Calculated properties

We ran LDA on a (110) slab of NbCoPb (F-43m) (slab thickness = 6.3 Å) and found that its theoretical band gap is 0.00 eV.
We ran PBE on neutral vanadium on the Si site (next to 4 Sc, 2 Si and 3 V) in ScVSi2 (Pmn2_1) (32-atom supercell) (remark: doubtful) and found that its net spin moment of the cell is 0.085 μB and its largest spin moment on one atom is 0.020 μB.
We ran PBE on cubic tricesium hexafluoroaluminate and found that its theoretical widest gap near the Fermi level is 6.512 eV and its theoretical gap between filled and empty levels is 6.512 eV.
When ordered GaP0.5As0.5 (Cm) is calculated with PET-MAD-S 1.6 (machine-learned potential), the volume is 21.5 Å³/atom.